DFT results

At the r²SCAN+rVV10 level, triclinic AlCO4 (No. 2) (remark: the magnetic order is undecided) shows a net magnetization of 0.08 μB/atom. According to r²SCAN, rhombohedral WMo2N6 (No. 166) has a net magnetization of 0.00 μB/atom. According to r²SCAN+U, rhombohedral manganese trifluoride (No. 148) has a net magnetization of 1.00 μB/atom. According to r²SCAN, monoclinic CuHg3AlO5 (No. 4) has a net magnetization of 0.00 μB/atom.